Calculated properties

1. HfPt2S6 (space group P-31m, no. 162): rVV10 mh* (harmonic average over directions) 0.703 m₀
2. AlIn3P2As2 (space group Fmm2, no. 42): r2SCAN mh* (harmonic average over directions) 0.179 m₀
3. 3R-WS2 (space group R3m), sheet, 1 layer: r2SCAN+D3(BJ) (remark: doubtful) mh* (harmonic average over directions) 0.396 m₀
4. ZrSnS4 (space group P2/m): r2SCAN+rVV10 (remark: doubtful: the gap is so narrow that the bands may be inverted) mh* (harmonic average over directions) 0.632 m₀
5. Al2InB3SbAs5 (space group Cm, no. 8): r2SCAN mh* (harmonic average over directions) 0.202 m₀, mixing enthalpy with respect to Cm Al2InB3Sb6 and Cm Al2InB3As6 -37.25 meV per atom
6. InGaSSe (space group R3m): WC mh* (harmonic average over directions) 0.250 m₀
7. SnSiO4 (space group C2221): PBEsol (remark: doubtful) mh* (harmonic average over directions) 4.046 m₀
8. SnBiSbTe4 (space group C2/m, no. 12): vdW-DF2 (remark: doubtful: the gap is so narrow that the bands may be inverted) mh* (harmonic average over directions) 0.056 m₀
9. GeCSi4 (space group C2221): PBE mh* (harmonic average over directions) 0.366 m₀
10. matlockite-type BiOI: LDA (remark: doubtful) mh* (harmonic average over directions) 0.610 m₀
11. Al2In2PAs2Sb (space group Pmm2, no. 25): PBE (remark: doubtful) mh* (harmonic average over directions) 0.350 m₀
12. Sb2Se2S (space group Pnma, no. 62): PBE+D3(BJ) mh* (harmonic average over directions) 0.505 m₀, mixing enthalpy with respect to Pnma Sb2Se3 and Pnma Sb2S3 7.958 meV per atom
13. Y2ScAlN4 (space group I4/mmm): r2SCAN mh* (harmonic average over directions) 0.380 m₀
14. 4H-SnS2, ultrathin sheet, 1 layer: LDA mh* (harmonic average over directions) 0.437 m₀
15. rhombohedral BiI3 (space group R-3, no. 148), ultrathin sheet, 1 layer: revTPSS mh* (harmonic average over directions) 1.632 m₀
16. Sn2AsBr (space group Pmn21, no. 31): rev-vdW-DF2 mh* (harmonic average over directions) 0.324 m₀
17. BaSr3F4I4 (space group I4mm, no. 107): PBE (remark: doubtful) mh* (harmonic average over directions) 0.998 m₀
18. rhombohedral LaAlO3 (space group R-3c, no. 167): PBEsol (remark: doubtful) mh* (harmonic average over directions) 1.612 m₀
19. Mg2Zn2SnSiO8 (space group Imm2, no. 44): r2SCAN (remark: doubtful: two programs disagree under PBEsol) mh* (harmonic average over directions) 1.393 m₀
20. La4Hf3ZrO14 (space group R-3m, no. 166): r2SCAN mh* (harmonic average over directions) 0.826 m₀, Hill shear modulus 93.25 GPa, polycrystalline Young's modulus (Hill) 237.4 GPa, maximum zone-centre phonon frequency ω_max of the modelled cell 754.6 cm-1, mixing enthalpy with respect to Fd-3m La2Zr2O7 and Fd-3m La2Hf2O7 0.101 meV per atom, Voigt-Reuss-Hill Poisson ratio ν_VRH 0.273
21. rhombohedral Bi2Se3, ultrathin sheet, 2 layers: PBE+D3(BJ) (remark: doubtful) mh* (harmonic average over directions) 0.422 m₀
22. NaLiTaNbO6 (space group R3): PW91 mh* (harmonic average over directions) 2.792 m₀
23. SnO (space group Pmn21, no. 31): GLLB-SC mh* (harmonic average over directions) 0.819 m₀
24. GaAl3InSb5 (space group Cm, no. 8): PBE+D4 mh* (harmonic average over directions) 0.123 m₀, mixing enthalpy with respect to Imm2 GaAl4Sb5 and Imm2 GaIn4Sb5 3.606 meV per atom
25. BiSbSe2Te (space group Cm, no. 8): mBJ mh* (harmonic average over directions) 0.153 m₀
26. MgCdIn4O8 (space group F-43m, no. 216): PBEsol+D3(BJ) (remark: doubtful) mh* (harmonic average over directions) 8.890 m₀
27. WMoS2Te2 (space group Cm, no. 8): rVV10 mh* (harmonic average over directions) 1.821 m₀, Hill shear modulus 25.44 GPa, polycrystalline Young's modulus (Hill) 64.00 GPa, Voigt-Reuss-Hill Poisson ratio ν_VRH 0.258
28. BaSrH3NO6 (space group P-6, no. 174): r2SCAN (remark: doubtful) mh* (harmonic average over directions) 2.010 m₀
29. r-BN (space group R3m, no. 160), ultrathin sheet, 2 layers: LDA (VWN) mh* (harmonic average over directions) 1.281 m₀
30. Sc5InO9 (space group Cm, no. 8): PBE mh* (harmonic average over directions) 1.201 m₀
31. BaSrTi2O6 (space group Fm-3m): PBEsol (remark: doubtful) mh* (harmonic average over directions) 1.109 m₀
32. Mg6GaAl3O12 (space group Cm): PBE mh* (harmonic average over directions) 2.389 m₀